{"compound": "Rb3Tl2Cl5", "space_group": "P4/mmm", "method": "r2SCAN", "electronic dielectric permittivity εel (r2SCAN meta-GGA)": 3.39}
{"compound": "trigonal Ca2H2(CN2)", "space_group": "P-3m1", "method": "r2SCAN", "electronic dielectric permittivity εel (r2SCAN meta-GGA)": 3.38}